DFT results

orthorhombic CdRb$_{2}$Sn (#63), $\mathrm{Rb_{i}}^{0}$ center, 32 atoms/cell by HSE06 -> computed largest gap near E$_{F}$ 0.318 eV, largest on-site spin moment 0.016 μ_B
Fr2NaTlCl6 (Fm-3m), neutral Tl-on-Na antisite, 40-atom cell, from the pure elements by r²SCAN+D3(BJ) -> defect formation enthalpy ΔH$_{f}$ 2.2 eV
tetragonal Bi$_{2}$Pd$_{9}$Zn (#123), $\mathrm{Pd_{Bi}}^{0}$ center, 24 atoms/cell by PBEsol -> mean density of states in a window of roughly ±0.4 eV centred on E$_{F}$ 0.790 states/eV per atom
rhombohedral As$_{2}$BeK$_{4}$ (#166), $\mathrm{V_{Be}}^{0}$ center, pure-element reservoirs, 49-atom supercell by r²SCAN+D3(BJ) (remark: doubtful: it includes the strain energy of another functional's geometry) -> defect formation enthalpy ΔH$_{f}$ 1.4 eV
hexagonal Cr$_{6}$Ge$_{6}$Y (#191), (10$\bar{1}$1) surface, film 11.6 angstroms in thickness by PBEsol -> work function Φ 4.6 eV
YbTl3, (111) film, about 8 Å thick, with Pb for the outermost Tl by HSE06 (remark: doubtful) -> mean density of states in a window of roughly ±0.2 eV centred on E$_{F}$ 0.545 states/eV per atom
rhombohedral Bi$_{2}$SbTe (#166), (11$\bar{2}$0) surface, film 11.5 angstroms in thickness by rev-vdW-DF2 (remark: doubtful: it includes the strain energy of another functional's geometry) -> E$_{surf}$ 0.4 J m⁻²
Li4SeO5 (C2/c), (001) surface, 11.6 Å film by TASK -> computed electronic band gap 4.5 eV
orthorhombic CuOY$_{3}$ (#63), $\mathrm{Y_{Cu}}^{0}$ center, 30 atoms/cell by LDA -> mean density of states in a window of roughly ±0.4 eV centred on E$_{F}$ 0.809 states/eV per atom
tetragonal MgSc$_{2}$Sn (#123), $\mathrm{Mg_{Sc}}^{0}$ center, 32 atoms/cell by PBEsol -> mean density of states in a window of roughly ±0.4 eV centred on E$_{F}$ 0.900 states/eV per atom
rhombohedral In$_{4}$MnS$_{8}$Sn (#160) by r2SCAN (remark: not the ground state) -> mean density of states in a window of roughly ±0.4 eV centred on E$_{F}$ 0.128 states/eV per atom, spin polarisation near the Fermi level 20.22 %, largest on-site spin moment 4.278 μ_B
KSmPdO3 (C2/m, no. 12), (100)-oriented surface, 6.3 Å film by PBEsol+SOC -> E$_{surf}$ 0.6 J m⁻²
monoclinic Cd$_{4}$Mg$_{2}$S$_{3}$Se$_{3}$ (#10), $\mathrm{V_{Cd}}^{0}$ center (site 2 of 3), 24 atoms/cell by r2SCAN (remark: doubtful) -> total spin moment m$_{s}$ of the cell 0.458 μ_B, largest on-site spin moment 0.044 μ_B
tetragonal Co$_{2}$Pt (#141) by N12 -> magnetization M 1.2 μB/atom
monoclinic La$_{2}$Ni$_{3}$Si$_{2}$ (#12) by HSE06 -> mean density of states in a window of roughly ±0.2 eV centred on E$_{F}$ 0.529 states/eV per atom
trigonal Mo$_{2}$N$_{3}$Ta (#162), $\mathrm{V_{Mo}}^{0}$ center (site 1 of 3), 36 atoms/cell by r2SCAN -> mean outward relaxation of the nearest neighbours around the defect 0.060 Å, maximum host-atom displacement 0.104 Å